| compound | space group | case | theory | theoretical direct gap E_g^dir [eV] | measured |
|---|---|---|---|---|---|
| tetragonal Tl6SI4 | P4/mnc, No. 128 | on the r2SCAN+rVV10 structure | r²SCAN0 | 2.86 | band gap = 2.04 eV |